First-principles data

| crystal | case | theory | remark | quadrupole coupling C_Q of ⁶⁷Zn [MHz] | field-gradient asymmetry η |
|---|---|---|---|---|---|
| amorphous InGaZnO4 of low density (5.24 g/cm³) | Zn atom (neighbours O at 1.93, 1.98 and 2.08 Å; H at 1.60 Å; nearest metal Ga at 2.94 Å; 1.6 Å from the defect) at interstitial H (charge -1; as H on metal; nearest metals Zn at 1.6 Å, Zn at 1.7 Å, Ga at 2.7 Å, Zn at 3.1 Å and In at 3.1 Å) | LAK on r2SCAN geometries | such values missed their lab check; a learned potential made the glass; usually not the lowest form at this charge | 24.0 | 0.57 |